Computed values

PBEsol predicts that tetragonal BaCdGa₃ (space group I-4m2, #119) has an elastic constant C33 of 84.21 GPa, an elastic constant C44 of 41.94 GPa, a Poisson's ratio (Hill average) of 0.251, a longitudinal speed of sound in a polycrystal of 3.727 km/s, a transverse speed of sound in a polycrystal of 2.150 km/s and an elastic Debye temperature of 250.2 K.
r2SCAN gives monoclinic PbGeSi (space group C2/m, #12) (with the lattice vectors of SnGeSi) a mean distance to the nearest neighbour of 2.452 Å and a mean distance from the Pb site to its 4 nearest neighbours of 2.708 Å.
r2SCAN gives tetragonal Hf₃Ru₂Au (space group P4/mmm, #123) (remark: without LO-TO splitting) a top optical phonon of 199 cm-1.
mBEEF gives cubic dicalcium stannide an energy of formation of -0.65 eV/atom.
As measured, Mg0.5Zn0.5O (alloy) has a band gap of 4.5 eV (film, metastable solid solution). r2SCAN gives tetragonal ordered Mg₀.₅Zn₀.₅O (space group I-42d, #122) a calculated band gap of 2.57 eV.
When Fe2CoGa (L2_1, Fm-3m) is measured, the saturation moment per atom is 1.27 μB. MS2 predicts that inverse Heusler Fe₂CoGa has a net moment of 1.44 μB/atom.
HSE06 gives hexagonal LaPtZn (space group P-6m2, #187) an energy of formation of -0.94 eV/atom.
OFR2 gives rhombohedral LiFeZrSnO₆ (space group R3, #146) (remark: not the ground state; doubtful: the cell isn't fully relaxed) a net moment of 0.50 μB/atom.